Simulation summary

## Cd<sub>2</sub>Hg<sub>3</sub>STe<sub>4</sub> [No. 8], -2.4% [010] uniaxial strain
PET-MAD-S 1.6+D3(BJ) (machine-learned potential) results
lowest zone-centre optic mode frequency (negative when imaginary): 20.31 cm⁻¹

## SrNiSi [No. 129]
r2SCAN results
volume: 23.5 Å³ per atom